Simulation summary

Calculations on Au$_3$Cu (I4/mmm) with GGA-PBEsol yield a lowest Γ-point phonon frequency excluding acoustic modes (imaginary reported as negative) of 81.21 1/cm.

With r2SCAN meta-GGA, we obtain for Mo3Rh (P63/mmc) a V/N of 15.2 Å³/atom.

Calculations on Eu$_3$Mg$_2$Cu$_2$P$_4$ (P$\bar{3}$m1) (at the lattice parameters of Ba$_3$Mg$_2$Cu$_2$P$_4$) with GGA-PBEsol (remark: without LO-TO splitting) yield a highest-frequency Γ mode without LO–TO splitting of 303 1/cm.

With r2SCAN+rVV10, we obtain for TiTaPtAl$_5$ (Pmm2) a V/N of 15.5 Å³/atom.